Computed values

Compound & Space group & Theory & Result \\
\hline
Rb$_{2}$PdGeO$_{4}$ & P4$_{2}$/n & HSE06 & calculated minimum direct energy gap 1.86 eV; calculated fundamental gap including spin–orbit effects 1.85 eV \\
Li$_{2}$CoNiAl$_{4}$ & P4/mmm & PBEsol & density 3.85 g/cm³; ΔE vs. competing phases 74 meV/atom; D(E$_{F}$) 0.34 per eV per atom \\
KNa$_{3}$Sn$_{4}$O$_{4}$F$_{12}$ & Pmc2$_{1}$ & HSE06 & cell volume per atom 14.9 A^3/atom \\
La$_{3}$Ta$_{3}$N$_{8}$(1 0 0) surface & P2$_{1}$/c & r2SCAN & surface formation energy 1.40 J/m^2 \\
CaGd$_{3}$N$_{4}$ & Pm$\bar{3}$m & r2SCAN & G 89 GPa; elastic modulus 221 GPa \\
PdGa5Al3O14 & Cm & r2SCAN & incompressibility 174 GPa \\
BaPd2P2 & P4/mmm & r2SCAN & net magnetization 0.00 μB per atom \\
NiO$_6$TeTi & P$\bar{3}$1c & r2SCAN+U & formation enthalpy -1.86 eV per atom \\